Computed values

Within G0W0@r²SCAN, AgAl5S8 (F-43m, no. 216) is found to have a computed excess of the least direct gap over the band gap by G0W0, before the exciton of 0.04 eV.
calcium hydroxide-II was studied in diffusion Monte Carlo on cohesion (with LDA's fixed nodes, against r²SCAN+rVV10), where its correction by diffusion Monte Carlo to the cohesive energy equals -0.15 eV per atom.